Simulation summary

HgIn4As4Te (R3m) was studied in MACE-MPA-0+D3(BJ) (machine-learned potential), where its shear modulus (VRH average) equals 15.47 GPa, its E_VRH equals 42.35 GPa, its second-order elastic constant C11 equals 80.88 GPa, its second-order elastic constant C12 equals 40.84 GPa, its second-order elastic constant C13 equals 36.56 GPa and its second-order elastic constant C33 equals 93.87 GPa. Within MACE-MPA-0+D3(BJ) (machine-learned potential), ScAgHfSe4 (Imma) is found to have a shear modulus (VRH average) of 14.43 GPa, an E_VRH of 40.21 GPa, a Poisson's ratio from the Hill-averaged bulk and shear moduli of 0.393, a vL (polycrystal) of 3.624 km/s, a polycrystalline transverse sound velocity of 1.521 km/s and a ΘD (elastic) of 176.1 K. Within Stillinger-Weber (force field), Hg2Zn2Se3Te (C2) is found to have a shear modulus (VRH average) of 23.89 GPa, an E_VRH of 63.20 GPa, a Poisson's ratio from the Hill-averaged bulk and shear moduli of 0.323, a vL (polycrystal) of 3.620 km/s, a polycrystalline transverse sound velocity of 1.852 km/s and a ΘD (elastic) of 206.6 K. VSi2C3 (Cm) was studied in SevenNet-l3i5 (machine-learned potential), where its shear modulus (VRH average) equals 81.16 GPa, its E_VRH equals 215.8 GPa, its relative energy taking the Cmc21 atomic ordering with 44% unlike-species pairs as zero equals -8.123 meV per atom, its Poisson's ratio from the Hill-averaged bulk and shear moduli equals 0.329, its vL (polycrystal) equals 9.324 km/s and its polycrystalline transverse sound velocity equals 4.704 km/s. Ba3SrNi2As2O12 (P-4m2) was studied in CHGNet 0.3.0 (machine-learned potential), where its shear modulus (VRH average) equals 62.46 GPa, its E_VRH equals 163.9 GPa, its second-order elastic constant C11 equals 234.6 GPa, its second-order elastic constant C12 equals 99.18 GPa, its second-order elastic constant C13 equals 110.8 GPa and its second-order elastic constant C33 equals 201.5 GPa. CS2 (P42/mnm) (at 0.5 GPa) was studied in r2SCAN+D3(BJ), where its shear modulus (VRH average) equals 2.70 GPa, its E_VRH equals 7.35 GPa, its second-order elastic constant C11 equals 9.50 GPa, its second-order elastic constant C12 equals 8.43 GPa and its second-order elastic constant C13 equals 7.52 GPa. Within PET-OMAD-S (machine-learned potential), KB6 (Pm-3m) is found to have a shear modulus (VRH average) of 99.54 GPa, an E_VRH of 233.1 GPa, a second-order elastic constant C11 of 277.6 GPa, a second-order elastic constant C12 of 38.21 GPa, a second-order elastic constant C44 of 87.99 GPa and a Poisson's ratio from the Hill-averaged bulk and shear moduli of 0.171. Within r2SCAN, PbCdSn2Te4 (P2/m) is found to have a shear modulus (VRH average) of 22.10 GPa, an E_VRH of 57.01 GPa, a Poisson's ratio from the Hill-averaged bulk and shear moduli of 0.289, a vL (polycrystal) of 3.277 km/s, a polycrystalline transverse sound velocity of 1.784 km/s and a ΘD (elastic) of 186.8 K. C18H14N2O2S2 (P21/c) was studied in r2SCAN+D3(BJ), where its shear modulus (VRH average) equals 5.17 GPa, its E_VRH equals 13.86 GPa and its Poisson's ratio from the Hill-averaged bulk and shear moduli equals 0.340. PbSn2CdS4 (P2/m) was studied in PET-OMAD-S (machine-learned potential), where its shear modulus (VRH average) equals 23.00 GPa, its E_VRH equals 61.33 GPa, its Poisson's ratio from the Hill-averaged bulk and shear moduli equals 0.333, its vL (polycrystal) equals 3.868 km/s, its polycrystalline transverse sound velocity equals 1.935 km/s and its ΘD (elastic) equals 226.7 K. Zn2Fe3Ge (R-3m) was studied in PET-OMat-S (machine-learned potential), where its shear modulus (VRH average) equals 52.81 GPa, its E_VRH equals 139.2 GPa, its second-order elastic constant C11 equals 199.3 GPa, its second-order elastic constant C12 equals 94.44 GPa, its second-order elastic constant C13 equals 87.41 GPa and its second-order elastic constant C33 equals 207.7 GPa. Within SevenNet-0 (machine-learned potential), V6MoRu (P4/mmm) is found to have a shear modulus (VRH average) of 23.57 GPa, an E_VRH of 68.37 GPa, a second-order elastic constant C11 of 256.6 GPa, a second-order elastic constant C12 of 246.4 GPa, a second-order elastic constant C13 of 192.1 GPa and a second-order elastic constant C33 of 302.0 GPa. TiFe6Ge4Si2 (P6/mmm) was studied in PET-OMat-S (machine-learned potential), where its shear modulus (VRH average) equals 76.06 GPa, its E_VRH equals 194.3 GPa, its Poisson's ratio from the Hill-averaged bulk and shear moduli equals 0.277, its vL (polycrystal) equals 5.829 km/s, its polycrystalline transverse sound velocity equals 3.237 km/s and its ΘD (elastic) equals 458.4 K. Cu2ZnPbS4 (P-42m) was studied in PET-OMAD-S (machine-learned potential), where its shear modulus (VRH average) equals 24.65 GPa, its E_VRH equals 66.07 GPa, its second-order elastic constant C11 equals 89.79 GPa, its second-order elastic constant C12 equals 58.88 GPa, its second-order elastic constant C13 equals 59.26 GPa and its second-order elastic constant C33 equals 86.79 GPa. Cd3P2O8 (P-1) was studied in MACE-MPA-0 (machine-learned potential), where its shear modulus (VRH average) equals 20.71 GPa, its E_VRH equals 55.49 GPa, its Poisson's ratio from the Hill-averaged bulk and shear moduli equals 0.340, its vL (polycrystal) equals 4.204 km/s, its polycrystalline transverse sound velocity equals 2.072 km/s and its ΘD (elastic) equals 287.7 K. Mg2Hg2S3Te (Pmmm) was studied in SevenNet-l3i5 (machine-learned potential), where its shear modulus (VRH average) equals 14.87 GPa, its E_VRH equals 41.31 GPa, its Poisson's ratio from the Hill-averaged bulk and shear moduli equals 0.389, its vL (polycrystal) equals 3.623 km/s, its polycrystalline transverse sound velocity equals 1.544 km/s and its ΘD (elastic) equals 184.3 K. Within PET-MAD-S 1.6+D3(BJ) (machine-learned potential), KCoO2 (R-3m) is found to have a shear modulus (VRH average) of 89.21 GPa, an E_VRH of 222.3 GPa, a second-order elastic constant C11 of 298.9 GPa, a second-order elastic constant C12 of 76.82 GPa, a second-order elastic constant C13 of 67.23 GPa and a second-order elastic constant C33 of 292.3 GPa. Within PBEsol, Hg3S2Se (R3m) is found to have a shear modulus (VRH average) of 14.97 GPa, an E_VRH of 41.26 GPa, a second-order elastic constant C11 of 77.99 GPa, a second-order elastic constant C12 of 49.55 GPa, a second-order elastic constant C13 of 41.10 GPa and a second-order elastic constant C33 of 89.39 GPa. Within r2SCAN, MgNbFeAl (F-43m) is found to have a shear modulus (VRH average) of 67.82 GPa, an E_VRH of 176.9 GPa, a second-order elastic constant C11 of 218.2 GPa, a second-order elastic constant C12 of 117.0 GPa and a second-order elastic constant C44 of 82.51 GPa. Within MACE-MPA-0 (machine-learned potential), In2WO6 (I-42m) is found to have a shear modulus (VRH average) of 43.09 GPa, an E_VRH of 116.3 GPa, a second-order elastic constant C11 of 162.8 GPa, a second-order elastic constant C12 of 125.3 GPa, a second-order elastic constant C13 of 96.73 GPa and a second-order elastic constant C33 of 201.1 GPa. MgZnGe (P63/mmc) was studied in HSE06, where its shear modulus (VRH average) equals 16.87 GPa, its E_VRH equals 45.92 GPa, its second-order elastic constant C11 equals 123.2 GPa, its second-order elastic constant C12 equals 71.89 GPa, its second-order elastic constant C13 equals 35.83 GPa and its second-order elastic constant C33 equals 47.72 GPa. Pb3S2Br2 (C2/m) was studied in MACE-MPA-0 (machine-learned potential), where its shear modulus (VRH average) equals 6.42 GPa, its E_VRH equals 16.68 GPa, its Poisson's ratio from the Hill-averaged bulk and shear moduli equals 0.300, its vL (polycrystal) equals 1.978 km/s, its polycrystalline transverse sound velocity equals 1.058 km/s and its ΘD (elastic) equals 107.6 K. Within PBEsol, Rb2CdSnTe4 (I-42m) is found to have a shear modulus (VRH average) of 9.69 GPa, an E_VRH of 24.60 GPa, a second-order elastic constant C11 of 30.50 GPa, a second-order elastic constant C12 of 11.08 GPa and a second-order elastic constant C13 of 8.40 GPa. ordered Al0.8Ga0.2N (I-4m2) was studied in r2SCAN, where its shear modulus (VRH average) equals 129.5 GPa, its E_VRH equals 322.1 GPa, its second-order elastic constant C11 equals 424.5 GPa, its second-order elastic constant C12 equals 43.48 GPa and its second-order elastic constant C13 equals 161.4 GPa. Co4Cu3 (R-3m) was studied in SevenNet-l3i5 (machine-learned potential), where its shear modulus (VRH average) equals 63.86 GPa, its E_VRH equals 173.8 GPa, its second-order elastic constant C11 equals 300.2 GPa, its second-order elastic constant C12 equals 157.2 GPa, its second-order elastic constant C13 equals 142.4 GPa and its second-order elastic constant C33 equals 394.8 GPa. Within PET-MAD-S 1.6 (machine-learned potential), Li2HgSiSe3Te (Cm) is found to have a shear modulus (VRH average) of 16.03 GPa, an E_VRH of 41.54 GPa, a Poisson's ratio from the Hill-averaged bulk and shear moduli of 0.296, a vL (polycrystal) of 3.350 km/s, a polycrystalline transverse sound velocity of 1.804 km/s and a ΘD (elastic) of 203.5 K. Within PBEsol, NaGaTe2 (I4/mcm) (on the lattice of InGaTe2) is found to have a shear modulus (VRH average) of 7.39 GPa, an E_VRH of 19.92 GPa, a second-order elastic constant C11 of 24.96 GPa, a second-order elastic constant C12 of 23.43 GPa, a second-order elastic constant C13 of 9.00 GPa and a second-order elastic constant C33 of 68.77 GPa. ScPt3Ge (P4mm) (on the lattice of YPt3Ge) was studied in PBEsol (remark: doubtful), where its shear modulus (VRH average) equals 35.46 GPa, its Poisson's ratio from the Hill-averaged bulk and shear moduli equals 0.373, its vL (polycrystal) equals 3.702 km/s, its polycrystalline transverse sound velocity equals 1.668 km/s and its ΘD (elastic) equals 212.5 K. Within r2SCAN, Ba4Al6O12S (I-43m) is found to have a shear modulus (VRH average) of 39.80 GPa, an E_VRH of 103.8 GPa, a second-order elastic constant C11 of 127.2 GPa, a second-order elastic constant C12 of 68.89 GPa and a second-order elastic constant C44 of 49.01 GPa. MoPtSe2Te2 (P-3m1) was studied in rVV10, where its shear modulus (VRH average) equals 22.81 GPa, its E_VRH equals 57.78 GPa, its second-order elastic constant C11 equals 118.2 GPa, its second-order elastic constant C12 equals 32.06 GPa, its second-order elastic constant C13 equals 30.39 GPa and its second-order elastic constant C33 equals 32.08 GPa. Within MACE-MPA-0 (machine-learned potential), Fe6Co (R-3m) is found to have a shear modulus (VRH average) of 102.9 GPa, an E_VRH of 266.0 GPa, a second-order elastic constant C11 of 373.9 GPa, a second-order elastic constant C12 of 147.7 GPa, a second-order elastic constant C13 of 121.7 GPa and a second-order elastic constant C33 of 389.4 GPa. BaEr2MnO5 (Immm) was studied in PET-OMat-S (machine-learned potential), where its shear modulus (VRH average) equals 61.82 GPa, its E_VRH equals 157.3 GPa, its Poisson's ratio from the Hill-averaged bulk and shear moduli equals 0.272, its vL (polycrystal) equals 5.048 km/s, its polycrystalline transverse sound velocity equals 2.823 km/s and its ΘD (elastic) equals 384.3 K.